rev-vdW-DF2 run on Co(iPr-amd) adsorbed on Co(0001), iPr-amd: N,N'-diisopropylacetamidinate finished: shortest cobalt-cobalt bond from adsorbate to surface = 2.17 Å, d_min(N–Co), adsorbate N to surface Co = 2.03 Å, maximum C-C bond length within the adsorbate = 1.53 Å, Co–N bond length in the adsorbate = 1.96 Å, length of the longest C-N bond within the adsorbed species = 1.51 Å
rev-vdW-DF2 run on Co(CH3NC(CH3)NCH2) adspecies on (110)-oriented CoAl ending in a mixed Al/Co layer (remark: the program warned about an electronic state) finished: shortest cobalt-cobalt bond from adsorbate to surface = 2.20 Å, d_min(Co–Al), adsorbate Co to surface Al = 2.39 Å, d_min(C–Co), adsorbate C to surface Co = 2.03 Å, d_min(C–Al), adsorbate C to surface Al = 2.48 Å, d_min(H–Co), adsorbate H to surface Co = 1.65 Å, d_min(N–Al), adsorbate N to surface Al = 2.04 Å